tetragonal Pd₉Sn₂V (P4/mmm) by r²SCAN => magnetization M 0.00 μB/atom
monoclinic AgGe₂O₆Sr (C2/c) by r²SCAN => magnetization M 0.00 μB/atom
trigonal BrCr₃I₆Se (P3m1) by r²SCAN+U+rVV10 => magnetization M 0.82 μB/atom
monoclinic Cu₂NiPt₂ (C2/m) by r²SCAN => magnetization M 0.23 μB/atom
Rb2MnBr3Cl (Ama2) by r²SCAN+U+rVV10 => magnetization M 0.71 μB/atom
trigonal CrF₆Hg₃Se₂ (P3̄m1) by r²SCAN+U+rVV10 => magnetization M 0.17 μB/atom
orthorhombic F₅Mn (Pnma) by r²SCAN+U+rVV10 => magnetization M 0.33 μB/atom
Ti3VIn2 (Cmmm) by r²SCAN => magnetization M 0.00 μB/atom
hexagonal Ba₃Ir₂NaO₉ (P6₃/mmc) by r²SCAN => magnetization M 0.00 μB/atom
monoclinic Br₄I₂Tl₂U (C2/m) by r²SCAN+U => magnetization M 0.22 μB/atom
Cr2Pt9Au (P4/mmm) by r²SCAN => magnetization M 0.00 μB/atom
monoclinic MgNiO₇P₂ (C2) by r²SCAN+U => magnetization M 0.00 μB/atom
monoclinic BiCa₂NiO₆ (P2₁/m) by r²SCAN+U => magnetization M 0.10 μB/atom
tetragonal Ga₂Sc₃ (P4/mbm) by r²SCAN => magnetization M 0.00 μB/atom
monoclinic AgB₂O₆Zr (C2/c) by r²SCAN => magnetization M 0.00 μB/atom
triclinic C₁₃H₇Cl₂N₂O₂ (P1̄) by r²SCAN+rVV10 => magnetization M 0.00 μB/atom